the reaction BOH* → OH* + B* on Mo(110) | harmonic transition-state theory on optB88-vdW//rev-vdW-DF2 (remark: the same calculation in rev-vdW-DF2 missed its lab check on barriers) | log10 of the forward rate constant in s⁻¹ (200 °C): -2.6 | log10 of the forward rate constant in s⁻¹ (300 °C): 0.0 | log10 of the forward rate constant in s⁻¹ (400 °C): 1.7 | log10 of the backward rate constant in s⁻¹ (300 °C, per site at unit coverages): 1.5
bond scission step c-[C(CCH)CCHCHCHCH]* → c-[CCCHCHCHCH]* + CHC* on Ru(10-15) | harmonic transition-state theory on r²SCAN+rVV10//rev-vdW-DF2 (remark: the same calculation in rev-vdW-DF2 missed its lab check on barriers) | log10 of the forward rate constant in s⁻¹ (200 °C): -0.7 | log10 of the forward rate constant in s⁻¹ (300 °C): 1.8 | log10 of the forward rate constant in s⁻¹ (400 °C): 3.5 | log10 of the backward rate constant in s⁻¹ (300 °C, per site at unit coverages): 0.7